First-principles data

At the DFT-r2SCAN level, the point defect Re_Ti in tetragonal TiSrO3 [No. 140] (total magnetic moment 2 μB for q = +1 and 3 μB for q = 0) (remark: depends on the cell's size; may include a distortion of the host itself; such energies were too low in their lab check) shows a vertical photoionization energy (electron release from charge 0) of 1.15 eV and a vertical emission energy if radiative (hole capture at charge 0) of 1.15 eV.